Computed values

Formula & Symmetry & Case & Theory & Remark & Result & experiment \\
\hline
YSc2Ga3N6 & C2/m, #12 & neutral vacancy on the Ga sublattice (site 1 of 2), 36-atom cell, from the pure elements & hybrid DFT (HSE06) & doubtful: it includes the strain energy of another functional's geometry & E_form 6.94 eV & - \\
(110) In8Sn3 surface & C2/m, #12 & 13.0 Å film & HISS & - & electron work function 4.05 eV & - \\
Pt3Ag2 & R-3m & (0001) surface, 11.7 Å film & TM & - & electron work function 5.83 eV & - \\
(100) Cd3Zn2S3Te2 surface & I-4m2, #119 & 4.2 Å film & hybrid DFT (HSE06) & - & electron affinity χ 3.28 eV & - \\
(110) Mn2CoZn surface & P4mm, #99 & 6.0 Å film & DFT-PBEsol & - & electron work function 4.83 eV & - \\
CrHfCN & P3m1, #156 & neutral vacancy on the Hf sublattice (next to 3 C and 3 N), 48-atom cell & hybrid DFT (HSE06) & - & total spin magnetic moment of the cell 31.29 Bohr magnetons; maximum local spin moment 2.666 Bohr magnetons & - \\
TiNiAl2 & Cmcm & (001) surface, 9.4 Å film & r2SCAN+rVV10 & - & DOS within ~0.2 eV of EF 0.790 states/eV per atom & - \\
(110) CrRh4 surface & I4/m, #87 & 4.2 Å film & BLYP & - & electron work function 3.99 eV & - \\
La2AgCu & P4/mmm, #123 & - & r2SCAN+SOC & - & DOS within ~0.2 eV of EF 0.906 states/eV per atom; mean magnitude of the group velocity on the Fermi surface 4.153 10⁵ m/s & - \\
TeO2 & C2/c, #15 & Se at the Te position, 1 in 8 & PET-MAD-S 1.6 (machine-learned potential) & doubtful: it includes the strain energy of another functional's geometry & substitutional energy 1.19 eV & - \\
In3GaP2As2 & R3m, #160 & Ge at the As position (site 3 of 4), 1 in 12 & PET-OMat-S (machine-learned potential) & - & substitutional energy 1.14 eV & - \\
α-PbO2-type GeO2 & Pbcn, #60 & - & SevenNet-l3i5 (machine-learned potential) & - & VRH shear modulus G 122.0 GPa; Hill-averaged Young's modulus 308.4 GPa; Voigt-Reuss-Hill Poisson ratio ν_VRH 0.263; longitudinal sound velocity vl (polycrystalline) 7.897 km s⁻¹; S-wave velocity of the polycrystalline material 4.476 km s⁻¹; θD^el 699.5 K & GeO2 (amorphous): longitudinal speed of sound 3510 m/s, transverse speed of sound 2.21 km/s (290 K); GeO2 (amorphous, glass): Young's modulus 43.3 GPa; GeO2 (amorphous, vitreous): shear modulus 18.9 GPa (77 K), Poisson's ratio 0.197 (298 K); GeO2 (tetragonal, P42/mnm): Debye temperature 870 K \\
La2CoAlO6 & R-3, #148 & - & HISS & - & calculated minimum vertical band gap 5.156 eV & - \\
La5InSc2O12 & P1, #1 & - & SevenNet-l3i5 (machine-learned potential) & - & energy relative to the composition-weighted average of In3ScO6 and La3ScO6 in their R-3 forms 20.70 meV atom⁻¹ & - \\
MgScPd4Sn2 & R-3m, #166 & - & v2-sregTM & - & DOS within ~0.2 eV of EF 0.437 states/eV per atom & - \\
In4GaN5 & R3m, #160 & neutral F in an interstitial position, 30-atom cell, from the pure elements & SevenNet-0 (machine-learned potential) & - & E_form -1.56 eV & - \\
Ta4NbMo3 & Pmmm, #47 & neutral O in an interstitial position, 32-atom cell, from the pure elements & TM & doubtful: it includes the strain energy of another functional's geometry & E_form -2.62 eV & - \\
TaNb4Ga3 & C2/c, #15 & neutral vacancy on the Nb sublattice, 32-atom cell & DFT (r2SCAN) & - & DOS within ~0.4 eV of EF 0.605 states/eV per atom & - \\
CaVCrB6 & Imm2, #44 & - & MACE-MPA-0 (machine-learned potential) & - & S-wave velocity of the polycrystalline material 6.201 km s⁻¹; θD^el 963.8 K & - \\
Hf2Ti2VN5 & R-3m & - & BEEF-vdW & doubtful: it includes the strain energy of another functional's geometry & formation enthalpy -1.47 eV atom⁻¹ & - \\
A15 Nb3Ge & Pm-3n, #223 & Ta at the Ge position, 1 in 8 & r2SCAN+SOC & - & DOS within ~0.4 eV of EF 0.911 states/eV per atom & - \\
ScNbB3 & Cmcm & - & PET-MAD-S 1.6 (machine-learned potential) & - & atomic volume 10.6 Å³ per atom & - \\
AgCu2 & Fd-3m, #227 & neutral vacancy on the Ag sublattice, 24-atom cell, Ag-rich & DFT (LDA) & doubtful: it includes the strain energy of another functional's geometry & E_form 1.71 eV & - \\
La2CuSi2 & C2/m, #12 & Ga at the Si position (3-fold site), 1 in 12 & DFT-PBEsol & - & DOS within ~0.4 eV of EF 0.649 states/eV per atom & - \\
MgHfNi4 & F-43m & neutral Ni-on-Mg antisite, 24-atom cell, from the pure elements & mBEEF & doubtful: it includes the strain energy of another functional's geometry & E_form 0.26 eV & - \\
Sc2InN & P63/mmc & - & DFT-PBEsol & - & atomic volume 16.7 Å³ per atom & - \\
YAgCuIn & F-43m, #216 & - & DFT (r2SCAN) & - & DOS within ~0.2 eV of EF 0.328 states/eV per atom; mean magnitude of the group velocity on the Fermi surface 7.407 10⁵ m/s & - \\
LaPd2GeSb & P4/nmm, #129 & - & HSE12 & - & DOS within ~0.2 eV of EF 0.304 states/eV per atom & - \\
AlB2-type TiB2 & P6/mmm, #191 & Ca at the Ti position, 1 in 8 & r2SCAN+SOC & - & DOS within ~0.4 eV of EF 0.170 states/eV per atom & - \\
(10-11) Ag5Al2 surface & R-3m, #166 & 10.0 Å film & EAM (force field) & doubtful: the cells may differ in a second way, such as a distortion that only some of them made, so their differences needn't come from the stated change & surface formation energy 1.05 J/m^2 & - \\
Au & R-3m & neutral Au vacancy, 27-atom cell & rVV10 & doubtful & DOS within ~0.4 eV of EF 0.282 states/eV per atom & - \\
Nb2VC2 & P4/mbm & - & r2SCAN-L & - & DOS within ~0.4 eV of EF 0.478 states/eV per atom; energy relative to the composition-weighted average of Nb3C2 and V3C2 in their P4/mbm forms -60.20 meV atom⁻¹ & - \\